formula  symmetry  functional  remark  mixing enthalpy with respect to Amm2 Ca2Pd2CuGe3 and Amm2 Sr2Pd2CuGe3 [meV per atom]
SrCa3Pd4Cu2Ge6  Cm  vdW-DF2  doubtful: it includes the strain energy of another functional's geometry  1.830